| compound | space group | case | method | remark | result |
|---|---|---|---|---|---|
| AuCrTe₂(10-10) | #166 | t_film = 10.3 Å | r²SCAN | - | average nearest-neighbour interatomic distance 2.611 Å; slab thickness between the outermost nuclei 9.621 Å; shortest interatomic distance 2.561 Å |
| CsLiTlBi | R3m | (11-20) surface, 4.9 Å film | BEEF-vdW | - | conduction band minimum below the vacuum level 2.56 eV |
| TaCuZn₂ | - | (110) film, roughly 8 Å in thickness, outermost Cu sites occupied by Co | WC | - | DOS near E_F (about ±0.2 eV) 0.720 states/eV per atom; spin polarization around the Fermi energy -33.72 %; maximum spin magnetic moment on a single atom 1.274 Bohr magnetons |
| Nb₂Ni₇(001) | #12 | t_film = 11.7 Å | r²SCAN+rVV10 | - | WF 5.20 eV |
| MoIr3 | P63/mmc | Cr substituting for Mo, 1 in 6 | LDA | doubtful: it includes the strain energy of another functional's geometry | ΔE_sub 0.71 eV |
| ordered In₀.₇₅Al₀.₂₅N | #38 | neutral oxygen interstitial (Oᵢ), cell size N_atoms = 32 | AM05 | - | calculated largest energy gap near the Fermi level 0.450 eV; calculated HOMO-LUMO gap 0.450 eV |
| IrGe4 | Ccce | (001) surface, 8.5 Å film | HSE06 | - | WF 4.58 eV |
| BaSrPtZn | R3m | neutral Ba-on-Sr antisite, 28-atom cell, from the pure elements | GGA-PBEsol | - | E_form 0.05 eV |
| CoCu₂In₃ | #12 | - | HSE06 | - | DOS near E_F (about ±0.4 eV) 0.279 states/eV per atom |
| ordered Mo₀.₅W₀.₅STe | #187 | niobium substituting for molybdenum (Nb(Mo)), substitution level 1/4 | LDA | - | calculated HOMO-LUMO gap 0.000 eV |
| Rb₂CaAgF₆ | #123 | neutral rubidium vacancy defect (v(Rb)), cell size N_atoms = 30 | r²SCAN | - | DOS near E_F (about ±0.4 eV) 0.232 states/eV per atom |
| La4Ag3Au | Pm | - | rMS-RPBEl | - | DOS near E_F (about ±0.4 eV) 0.916 states/eV per atom |